Formula; Case; Functional; Remark; Energy released on binding a free S atom, with the defect in charge state 0 both before and after [eV]; S binding energy with EF at the conduction band edge of a-InGaZnO₄ (free-atom reference, positive = bound) [eV]
oxygen vacancy with incorporated sulfur near the interface between amorphous SiO₂ and the amorphous InGaZnO₄ beneath it; 1.2 Å into the a-InGaZnO₄ from interface 2; HISS; "one site in one model; not checked against measurements"; 4.75; 4.75